Calculated properties

Calculations on the reaction [C6H6N]* + TiI4 → I* + [C6H6N]TiI3* at a full inhibitor layer of aniline (bound by aniline → C6H6N* + ½ H2; 4.5 per nm²) on bare TiN(100) (1.78 nm² cell, gas at 10 Pa) with transition-state theory on r2SCAN+rVV10 (remark: not checked against measurements; a higher saddle may lie on the way; a product has no bond to the surface, and might desorb; from a constrained structure, not a true saddle; other bonds change too; with estimated vibrations) yield a log10 of the rate constant of the reverse reaction in s⁻¹ at 400 °C of 1.0.